First-principles data

Q: What does an independent-particle absorption spectrum (r2SCAN, shifted to HSE06's gap) give for MgBe2N2 (magnesium beryllium nitride) (space group P-3m1)?
A: The electronic contribution to the relative permittivity at the independent-particle level is 4.14, the static birefringence Δn (IPA) is 0.068, the n(0) (IPA) is 2.04, the V_d is 51.9, the spread of the absorption onset energy E_onset between polarisations is 0.35 eV and the calculated absorption onset relative to the band gap is 1.19 eV.